Crystal, Space group, Case, Theory, Result
Ba₂GeSe₄, P2₁/m, +2% biaxial strain in the (100) plane, r2SCAN meta-GGA, maximum first-shell bond length around germanium 2.368 angstrom; perpendicular strain ε⊥ along the (100) normal -2.338 %
RuNi₃Ge₂Si₂, Amm2, -, r2SCAN meta-GGA, maximum first-shell bond length around germanium 2.784 angstrom
lanthanum platinum germanide LaPtGe₂, Cmcm, +2.4% uniaxial strain along [010], r2SCAN meta-GGA, maximum first-shell bond length around germanium 2.552 angstrom; mean strain normal to the load axis -0.860 %
CH₃GeNO, Pnma, at 2 GPa, HSE06+D3, maximum first-shell bond length around germanium 1.514 angstrom; relative volume variation -14.89 %
Ti2MoGe2Si4, C222, -, r2SCAN meta-GGA, maximum first-shell bond length around germanium 2.763 angstrom
Ge5Si4C, Imm2, at 2.5 GPa, r2SCAN meta-GGA, maximum first-shell bond length around germanium 2.381 angstrom; relative volume variation -2.506 %
yttrium copper germanide Y₂CuGe₆, Amm2, -, r2SCAN meta-GGA, maximum first-shell bond length around germanium 2.513 angstrom
Zr₄Pt₄SnGeSi₂, Pm, +2.4% uniaxial strain along [001], HSE06 hybrid DFT, maximum first-shell bond length around germanium 2.765 angstrom; mean strain normal to the load axis -0.684 %
SnSi₆C₃Ge₄, Cm, -1.5% uniaxial strain along [100], DFT (PBEsol), maximum first-shell bond length around germanium 2.752 angstrom